1. ordered Mg₀.₂Cd₀.₄Zn₀.₄S in Cm: GAM (remark: doubtful: it includes the strain energy of another functional's geometry) enthalpy of formation -0.69 eV/atom
2. Ta₃S₅ in P1: HSE06 enthalpy of formation -1.24 eV/atom
3. Ag3Au5Sn in Imm2: PBEsol enthalpy of formation -0.07 eV/atom
4. GeTaO₃ in C2: mBEEF enthalpy of formation -2.14 eV/atom
5. CoTeI in P2₁/m: rev-vdW-DF2 enthalpy of formation -0.30 eV/atom
6. Co5Cu2 in C2/m: BLYP (remark: doubtful: it includes the strain energy of another functional's geometry) enthalpy of formation 0.15 eV/atom
7. MgRh₂Ni in I4̄m2: PBEsol enthalpy of formation -0.13 eV/atom
8. Ag10Zn2AsP in I4/mmm: BEEF-vdW enthalpy of formation 0.09 eV/atom
9. K2V2H3FCl4 in Fmmm: r2SCAN (remark: doubtful: it includes the strain energy of another functional's geometry) enthalpy of formation -1.39 eV/atom
10. Nb₃Ni₅Sb₅ in C2: r2SCAN enthalpy of formation -0.37 eV/atom
11. ordered ScPtGa₁.₅Al₀.₅ in Cm: optB88-vdW (remark: doubtful: it includes the strain energy of another functional's geometry) enthalpy of formation -0.90 eV/atom
12. Y₃RhO₇ in C222₁: r2SCAN (remark: doubtful: it includes the strain energy of another functional's geometry) enthalpy of formation -2.95 eV/atom
13. CaMg₂Cu₄ in I4/mmm: SG4 (remark: doubtful: it includes the strain energy of another functional's geometry) enthalpy of formation -0.03 eV/atom
14. Co2Al5 in P63/mmc: HSE06 (remark: doubtful: it includes the strain energy of another functional's geometry) enthalpy of formation -0.35 eV/atom [expt.: formation enthalpy -70 kcal/mol (298 K)]
15. AgCo4MnTe5Se3 in Cm: MACE-MPA-0 (machine-learned potential) enthalpy of formation -0.22 eV/atom
16. Y₂ScIrGa₃Ge₂ in Amm2: LDA (remark: doubtful: it includes the strain energy of another functional's geometry) enthalpy of formation -0.87 eV/atom
17. BaSr₄Nb₄O₁₅ in P3m1: HSE06 enthalpy of formation -3.08 eV/atom
18. ZrS₂I₂ in P1̄: SevenNet-l3i5+D3(BJ) (machine-learned potential) enthalpy of formation -1.19 eV/atom
19. Co₂AlGe₂ in P3̄m1: PBEsol enthalpy of formation -0.36 eV/atom
20. ordered Sr₀.₇Ca₀.₃ in C2/m: r2SCAN-L enthalpy of formation 0.01 eV/atom
21. LiSrBi in P4/nmm: PBEsol enthalpy of formation -0.86 eV/atom
22. MgCo₄Ge₆ in I4̄2m: r2SCAN enthalpy of formation -0.13 eV/atom
23. Ti₄C₂SbP in P6̄m2: r2SCAN enthalpy of formation -0.99 eV/atom
24. Nb2TiVS2O6 in Amm2: PBEsol enthalpy of formation -2.16 eV/atom
25. Ca₂AgPdZn in C2/c: r2SCAN enthalpy of formation -0.49 eV/atom
26. CaLa3Y4C16 in I4mm: PET-OMAD-S (machine-learned potential) enthalpy of formation -0.05 eV/atom
27. AlGeP in P3m1: HSE06 (remark: doubtful: it includes the strain energy of another functional's geometry) enthalpy of formation -0.42 eV/atom
28. ordered ZrSiTe₀.₅Se₀.₅ in P4mm: MS2 (remark: doubtful: it includes the strain energy of another functional's geometry) enthalpy of formation -0.95 eV/atom
29. ordered Ba₀.₅Ca₀.₅Ga₃Si₀.₅Ge₀.₅ in Amm2: AM05 (remark: doubtful: it includes the strain energy of another functional's geometry) enthalpy of formation -0.39 eV/atom
30. Zr4NiGa in I422: LDA (remark: doubtful: it includes the strain energy of another functional's geometry) enthalpy of formation -0.39 eV/atom
31. PtPd2Te3Se3 in P3m1: PET-OMat-S (machine-learned potential) enthalpy of formation -0.35 eV/atom
32. CdSnHg₂Se₄ in Pmn2₁: N12 (remark: doubtful: it includes the strain energy of another functional's geometry) enthalpy of formation -0.24 eV/atom